Computed values

* F_i in a-In-Ga-O (In:Ga = 3:1), site of a twofold-coordinated fluoride anion at charge -1, F–Ga and F–In distances of 1.86 and 2.55 Å respectively, Fermi energy at the conduction band edge, with respect to ½F<sub>2</sub>: DD-PBE0 (remark: a learned potential made the glass; not checked against measurements; one site in one model) defect formation energy E^f[X^q] for q = -1 -3.10 eV
* polar Pca2₁ phase of HfO<sub>2</sub> with 12.5 cat.% Y and compensating vacancies on 3.12% of O sites, relaxed lattice parameters and positions (zero stress), one Hf<sub>28</sub>Y<sub>4</sub>O<sub>62</sub> SQS, no configurational averaging: r²SCAN (remark: not checked against measurements) bulk modulus (Voigt–Reuss–Hill average) 207 GPa, shear modulus (Voigt–Reuss–Hill average) 94 GPa
* gas-phase dissociative electron attachment e⁻ + MoCp2Cl → MoCpCl⁻ + Cp: r2SCAN-D4//ωB97X-D3(BJ) (remark: not checked against measurements) thermochemical threshold at 0 K 2.68 eV
* Mg/Mo co-substituted wurtzite AlN with cation-site fractions of 6.25% Mg and 2.08% Mo, cell and ions relaxed to zero stress, one Al<sub>44</sub>Mg<sub>3</sub>MoN<sub>48</sub> SQS cell, single ferroelectric domain: r2SCAN+rVV10 (remark: this method missed its lab check) piezoelectric strain coefficient d<sub>33</sub> 6.6 pm/V, piezoelectric strain coefficient d<sub>31</sub> -2.5 pm/V, piezoelectric strain coefficient d<sub>15</sub> -2.6 pm/V, piezoelectric strain coefficient d33,f of a laterally clamped film, along c 4.95 pm/V
* h-boron nitride, O<sub>N</sub>-Vac<sub>B</sub> complex, at the measured lattice, charge -2, atom: O with 2 B at 1.37 Å, part of the defect: r2SCAN ΔSCF (remark: such values missed their lab check) O 1s core-level binding energy shift relative to substitutional O on the N site in charge state +1 -5.40 eV, O 1s BE shift due to initial-state effects, relative to the O-on-N defect at q = +1 -5.60 eV, final-state contribution to the O 1s core-level shift relative to O on the N site in charge state +1 0.20 eV
* o-hafnium oxide [Pca2<sub>1</sub>], Vac<sub>Hf</sub>-H<sub>i</sub> complex, lowest-energy configuration for each charge state: HSE06 (remark: not checked against measurements) (-1/-3) charge transition level above the VBM at -1.5% hydrostatic volume change 1.744 eV, (-1/-3) charge transition level above the VBM at +1.5% hydrostatic volume change 1.692 eV, CTL (-1/-3) referenced to the valence band edge, -2% in-plane biaxial strain on (001) 1.775 eV, CTL (-1/-3) referenced to the valence band edge, +2% in-plane biaxial strain on (001) 1.648 eV, (-1/-3) charge transition level above the VBM at -1% strain under uniaxial stress along [100] 1.741 eV, (-1/-3) charge transition level above the VBM at +1% strain under uniaxial stress along [100] 1.694 eV
* gaseous MoI3, name: molybdenum triiodide: r2SCAN-D4//ωB97X-D3(BJ) (remark: not checked against measurements; probably a little low, as the bonds to iodine come out too short) EA_vert 2.27 eV, first VDE of the corresponding monoanion 3.04 eV
* In-Ga-Zn oxide (amorphous, 5:1:3 metal atomic ratio), 11 non-hydroxyl O atoms (those within 4 Å of the defect) at interstitial H (charge -1; as a hydroxyl; nearest metals In at 2.5 Å, In at 2.6 Å, In at 2.6 Å, In at 2.7 Å and Zn at 3.4 Å): r²SCAN (remark: not checked against measurements; a learned potential made the glass; it may ionize in a larger cell; metals trap two of the electrons, and in HSE06 such forms are almost never as stable as charge +1; includes a lasting rearrangement of the glass; without the cell's charged background, about 0.2 eV higher per unit of positive charge) mean initial-state O 1s core-level shift (CLS) in binding energy vs. the same atoms without the defect 0.17 eV
* β-Si3N4(0001) with 6.0 NH2 and 6.0 NH per nm², reaction N-H* + Si(OEt)4 → N-Si(OEt)3* + EtOH (first ligand exchange), 1.50 nm² cell: transition-state theory on ωB97M-V//r2SCAN+rVV10 (remark: r2SCAN+rVV10 missed its lab check on barriers; a higher saddle may lie on the way) log10 k<sub>ads</sub>→TS (k in s⁻¹) at 100 °C -3.7, log10 k<sub>ads</sub>→TS (k in s⁻¹) at 200 °C -0.3, log10 k<sub>ads</sub>→TS (k in s⁻¹) at 300 °C 1.9, log10 k<sub>ads</sub>→TS (k in s⁻¹) at 400 °C 3.5
* reaction InBr(g) + e⁻ → In⁺(g) + Br⁻(g) + e⁻: B2GP-PLYP-D3(BJ)//ωB97X-D3(BJ) (remark: not checked against measurements) thermochemical threshold at 0 K 6.41 eV
* bare Co(0001), inhibitor layer of acetic acid (bound by AcOH → C2H3O2* + ½ H2), 1.47 nm² cell: rev-vdW-DF2//r2SCAN+rVV10 (remark: r2SCAN+rVV10 missed its lab check on layers' densities and losses) number of molecules per unit area at saturation (until sites run out or further molecules gain over 0.9 eV less than the first) 6.8 molecules per nm²
* dizirconium silicide [I4/mcm]: LAK (remark: not checked against measurements) ρ₀λ product along a (constant mean free path approximation) 30.0 ×10⁻¹⁶ Ω m², ρ₀λ product along c (constant mean free path approximation) 12.0 ×10⁻¹⁶ Ω m², direction-averaged ρ₀λ product (constant mean free path approximation) 20.0 ×10⁻¹⁶ Ω m²
* a Ga dangling bond (backed by three N) with added H near the interface of Al2O3 on Al0.25Ga0.75N(0001), 0.8 Å into the Al0.25Ga0.75N from interface 1, the Ga face, (0001), of Al0.25Ga0.75N against Al2O3: HSE06 (remark: one site in one model; a lower structure may be missing; not checked against measurements) binding energy of H relative to a free H atom (positive if bound), charge state 0 before and after binding 3.23 eV, hydrogen binding energy referenced to the isolated atom (Fermi energy at the center of the Al<sub>0.25</sub>Ga<sub>0.75</sub>N bandgap, positive if favorable) 2.09 eV, H removal energy referenced to the free atom at E<sub>F</sub> = E<sub>v</sub> + E<sub>g</sub> of Al<sub>0.25</sub>Ga<sub>0.75</sub>N (positive if bound) 2.93 eV
* a shorted capacitor of polar (Pca21) Hf0.5Zr0.5O2 (111) between N-ended WN(0001) electrodes, 6 cation planes thick, ordered alloy, NiAs-type WN strained to fit the film, abrupt single-domain model, polarization counted from cubic fluorite: r2SCAN+rVV10 (remark: not checked against measurements) average out-of-plane polar off-centering of cations relative to anions in the bulk 0.17 Å
* non-crystalline InGaZnO<sub>4</sub>, O atom (bonded to 2 In and 1 Ga; 2.79 Å from the defect) at an O vacancy (charge 0; the missing O was bonded to 2 Ga and 1 Zn; nearest metals Ga at 1.4 Å, Ga at 1.5 Å, Zn at 2.8 Å, In at 2.9 Å and In at 3.4 Å): r²SCAN (remark: not checked against measurements; a learned potential made the glass; includes a lasting rearrangement of the glass; with the core hole its sign may differ) initial-state O 1s core-level binding energy shift relative to the O average in the defect-free film 0.04 eV, initial-state O 1s core-level shift (CLS) from the same atom's binding energy in the pristine structure -0.08 eV
* AlN(10-10) with 1 ML OH atop surface Al and 1 ML H atop surface N (one per site), band of the torsion of OH bonded to Al (6 modes per cell), cell area 0.9 nm²: r2SCAN+rVV10 (remark: less sure, as it couples to atoms that were held) contribution of the assigned motion to the band 77 %
* polar orthorhombic (Pca21) Hf0.5Zr0.5O2 with Y on 6.25% of the cation sites and compensating vacancies on 1.56% of the O sites, (111) film at -2% biaxial strain, one quasi-random Hf15Zr15Y2O63 cell, uniform polarization reversal with the polar and spacer layers swapping roles: r2SCAN+rVV10 (remark: not checked against measurements) ΔE<sub>sw</sub> (switching barrier) 44.6 meV per formula unit, E<sub>reversed</sub> − E<sub>initial</sub> (dopants fixed in place) 19.3 meV per formula unit, c-axis spontaneous polarization, half the polarization change on switching 52.6 μC cm⁻², OOP spontaneous polarization 31.3 μC cm⁻²
* reaction Ir(EtCp)(cod)(g) + Al(CH3)3(g) → IrAl(s) + 18/7 cyclo[C(CCH2)CHCHCHCH](g) + 51/7 H2(g), cod: 1,5-cyclooctadiene: ωB97M-V with measured sublimation enthalpies and rev-vdW-DF2's formation energy of the solid (remark: this method missed its lab check) ΔH(298 K) of reaction 7.04 eV
* [Ru(CH<sub>4</sub>N<sub>2</sub>S)(H<sub>2</sub>O)<sub>5</sub>]³⁺ complex in water, octahedral, doublet, ligand bound by 1 S; ligand, in any protonation state: thiourea: B3LYP-D4/C-PCM with 12 explicit outer waters avg. d(Ru–S_ligand) 2.306 Å, ⟨r(Ru–OH2)⟩ 2.084 Å, no. of H-bonds donated to outer H₂O 10, H-bond count with outer waters (solute as acceptor) 0.00
* baddeleyite (zirconia), Ge<sub>Zr</sub>-Vac<sub>O</sub> complex, lowest-energy configuration for each charge state: HSE06 (remark: its two charges lie on unlike sites or axes; not checked against measurements) (2+/0) transition level above the valence band 3.13 eV, pressure coefficient of ε(+2/0) − E<sub>V</sub> 16 meV/GPa, pressure derivative of the (+2/0) level depth below the conduction-band minimum -20 meV/GPa
* AlTiN<sub>2</sub> [I4<sub>1</sub>/amd], Ni<sub>i</sub> diffusion, alloy with ordered site occupancies: r²SCAN (remark: not checked against measurements) activation energy for migration in the [100] direction 1.26 eV, migration barrier in all three dimensions 1.33 eV, formation energy of the highest transition state for Ni migration, referenced to bulk Ni 7.52 eV
* Si(100)-(2×1), with one Cl on each dimer atom, etch step (*Si)2(*SiCl)SiCl + H2O(g) → (*Si)2(*SiCl)Si(OH) + HCl(g) (H2O replacing Cl), 1.18 nm² cell: HSE06-D3(BJ)//r2SCAN+rVV10 with a ωB97M-V cluster correction (remark: r2SCAN+rVV10 missed its lab check on barriers) forward barrier from the adsorbed state 0.84 eV, saddle-point energy relative to the separated-reactant asymptote 0.51 eV, energy barrier for the back reaction from the adsorbed product complex 0.30 eV, overall E<sub>a</sub> (max. rise from any state to a later one, incl. desorption) 0.84 eV
* the reaction 4 IrAl(s) + [Al(N(CH3)2)3]2(g) → 6 AlN(s) + 4 Ir(s) + 3 C(s) + 9 CH4(g): r2SCAN+rVV10//rev-vdW-DF2 (remark: this method missed its lab check, putting depositions too far uphill) reaction energy from total electronic energies -11.86 eV, reaction free energy ΔG(T = 200 °C, p<sub>i</sub> = 1 bar for each gas) -17.29 eV, reaction free energy ΔG(T = 300 °C, p<sub>i</sub> = 1 bar for each gas) -18.24 eV, reaction free energy ΔG(T = 400 °C, p<sub>i</sub> = 1 bar for each gas) -19.18 eV
* pentatungsten trisilicide [I4/mcm], Cl<sub>i</sub>: RPBE (remark: not checked against measurements; a host atom left its site as it relaxed) formation energy relative to the most stable Cl site in the extreme W-rich limit, where a native defect has zero formation energy 3.20 eV, formation energy relative to the most stable Cl site in the extreme Si-rich limit, where a native defect has zero formation energy 3.68 eV, formation energy relative to the most stable Cl site, at the midpoint of the chemical potential range 3.41 eV